Simulation summary

Zr<sub>3</sub>CuAu<sub>2</sub>Ga<sub>3</sub>Sn<sub>3</sub> in #2 by WC → density of states within about 0.4 eV of the Fermi level 0.420 states/eV per atom
Ga3AlP3As in R3m by PET-OMat-S (machine-learned potential) (remark: without LO-TO splitting) → highest zone-center phonon 430 cm-1
Mg<sub>3</sub>N<sub>2</sub> in #194, -2.25% isotropic strain within the (0001) plane by HSE12 → calculated smallest direct gap 3.039 eV, energy relative to the unstrained cell 12.65 meV/atom, mean in-plane stress, positive in tension -7.617 GPa [lab value: unstrained Mg3N2 (anti-bixbyite, Ia-3): band gap = 2.8 eV]
TiPtCu in #187 by PET-OMAD-S (machine-learned potential) → elastic constant C44 21.79 GPa, Poisson's ratio (Hill average) 0.391, longitudinal speed of sound in a polycrystal 4.512 km/s, transverse speed of sound in a polycrystal 1.907 km/s, elastic Debye temperature 265.4 K
K<sub>2</sub>Mg<sub>3</sub>PbP<sub>4</sub> in #21 by Hartree-Fock → calculated band gap 6.09 eV
InGaB<sub>2</sub>N<sub>4</sub> in #121, +1.6% isotropic strain within the (110) plane by vdW-DF2 → volume 10.1 Å³/atom
KRbH<sub>2</sub>F<sub>4</sub> in #97 by mBEEF (remark: doubtful) → hole mass (harmonic mean over directions) 5.481 m_e
Au<sub>3</sub>In in #25 by r2SCAN+rVV10+SOC → density of states within about 0.2 eV of the Fermi level 0.270 states/eV per atom, mean Fermi velocity 11.74 10⁵ m/s